DFT results

At the MACE-MPA-0 (machine-learned potential) level, ordered HgSe$_{0.75}$S$_{0.25}$ (space group Amm2) (-4.5% uniaxial strain along [010], other dimensions held) shows an E$_{strain}$ of 9.620 meV per atom and a uniaxial stress (+ tensile, − compressive) of -2.247 GPa. According to r2SCAN, SnGe$_{7}$Si$_{4}$ (space group P1) (-0.8% biaxial strain in the (001) plane) has an E$_{strain}$ of 1.722 meV per atom and a mean in-plane stress (negative in compression) of -1.540 GPa. At the SevenNet-l3i5 (machine-learned potential) level, L21 NbFe$_{2}$Al (-1% biaxial strain in the (110) plane) shows an E$_{strain}$ of 2.724 meV per atom and a mean in-plane stress (negative in compression) of -3.410 GPa. According to PET-OMat-S (machine-learned potential), ScCu$_{2}$GaO$_{4}$ (space group P$\bar{3}$m1) (+2.25% biaxial strain in the (0001) plane, other dimensions held) has an E$_{strain}$ of 9.909 meV per atom and a mean in-plane stress (negative in compression) of 5.461 GPa. At the PBEsol level, CdN6 (space group C2) (+1.2% uniaxial strain along [100]) shows an E$_{strain}$ of 0.190 meV per atom and a uniaxial stress (+ tensile, − compressive) of 0.342 GPa. At the OFR2 level, HfSiO4 (space group I41/amd) (+1.5% biaxial strain in the (001) plane) shows an E$_{strain}$ of 5.758 meV per atom and a mean in-plane stress (negative in compression) of 5.842 GPa. According to r2SCAN, Cd$_{2}$Hg$_{4}$STe$_{5}$ (space group P3m1) (+1% uniaxial strain along [1-100]) has an E$_{strain}$ of 0.283 meV per atom and a uniaxial stress (+ tensile, − compressive) of 0.316 GPa. At the SG4 level, Ca$_{3}$SeC$_{3}$ (space group P$\bar{6}$m2) (-2.25% uniaxial strain along [0001]) shows an E$_{strain}$ of 3.796 meV per atom and a uniaxial stress (+ tensile, − compressive) of -2.820 GPa. At the PBEsol level, 15R-SiC (space group R3m) (+1.6% uniaxial strain along [11-20], other dimensions held) shows an E$_{strain}$ of 3.977 meV per atom and a uniaxial stress (+ tensile, − compressive) of 7.595 GPa. At the PBEsol level, SrThBr$_{6}$ (space group R$\bar{3}$) (+2% biaxial strain in the (0001) plane) shows an E$_{strain}$ of 1.166 meV per atom and a mean in-plane stress (negative in compression) of 0.235 GPa. At the PET-OMat-S (machine-learned potential) level, ordered Mg$_{0.5}$Hg$_{0.5}$Se (space group P$\bar{4}$m2) (+1.2% biaxial strain in the (001) plane) shows an E$_{strain}$ of 1.025 meV per atom and a mean in-plane stress (negative in compression) of 0.473 GPa. According to LDA, ordered Mg$_{0.2}$Cd$_{0.8}$Se (space group R3m) (-1.2% biaxial strain in the (0001) plane) has an E$_{strain}$ of 2.274 meV per atom and a mean in-plane stress (negative in compression) of -1.113 GPa. According to PET-MAD-S 1.6 (machine-learned potential), Ag$_{4}$AuSn (space group C2) (-2.4% uniaxial strain along [001]) has an E$_{strain}$ of 2.871 meV per atom and a uniaxial stress (+ tensile, − compressive) of -2.045 GPa. At the r2SCAN level, WO3 (space group Pbcn) (+1% uniaxial strain along [100], other dimensions held) shows an E$_{strain}$ of 0.545 meV per atom and a uniaxial stress (+ tensile, − compressive) of 0.612 GPa. At the TM level, AcCuOTe (space group P4/nmm) (+2% biaxial strain in the (001) plane, other dimensions held) shows an E$_{strain}$ of 8.779 meV per atom and a mean in-plane stress (negative in compression) of 3.377 GPa. At the PBEsol level, ordered In$_{0.5}$Al$_{0.5}$P$_{0.5}$As$_{0.5}$ (space group Pmm2) (+1.5% uniaxial strain along [001], other dimensions held) shows an E$_{strain}$ of 1.629 meV per atom and a uniaxial stress (+ tensile, − compressive) of 1.443 GPa. According to rVV10, Au4H4SeS3 (space group Cm) (-2.4% biaxial strain in the (100) plane, other dimensions held) has an E$_{strain}$ of 4.170 meV per atom and a mean in-plane stress (negative in compression) of -1.549 GPa. According to PET-OMat-S (machine-learned potential), Ta$_{3}$Cr (space group P4/mmm) (-1% biaxial strain in the (100) plane) has an E$_{strain}$ of 2.570 meV per atom and a mean in-plane stress (negative in compression) of -2.446 GPa. According to r2SCAN, half-Heusler ScPtSb (-1% biaxial strain in the (110) plane) has an E$_{strain}$ of 3.181 meV per atom and a mean in-plane stress (negative in compression) of -2.384 GPa. At the PBEsol level, ottemannite (Sn$_{2}$S$_{3}$) (+1% uniaxial strain along [010]) shows an E$_{strain}$ of 0.504 meV per atom and a uniaxial stress (+ tensile, − compressive) of 0.704 GPa. According to PBEsol, KAuC2 (space group P42/mmc) (+2.4% biaxial strain in the (001) plane, other dimensions held) has an E$_{strain}$ of 19.20 meV per atom and a mean in-plane stress (negative in compression) of 4.910 GPa. At the LDA level, ordered GaTe$_{0.5}$Se$_{0.5}$ (space group P$\bar{6}$m2) (+2.4% uniaxial strain along [11-20]) shows an E$_{strain}$ of 3.128 meV per atom and a uniaxial stress (+ tensile, − compressive) of 1.663 GPa. At the PET-OMat-S+D3(BJ) (machine-learned potential) level, gamma-InSe (space group R3m) (+2.4% biaxial strain in the (0001) plane, other dimensions held) shows an E$_{strain}$ of 8.726 meV per atom and a mean in-plane stress (negative in compression) of 1.873 GPa. According to r²SCAN+D3(BJ), rhombohedral LaGaO$_{3}$ (+3.6% uniaxial strain along [1-100]) has an E$_{strain}$ of 11.08 meV per atom and a uniaxial stress (+ tensile, − compressive) of 8.389 GPa.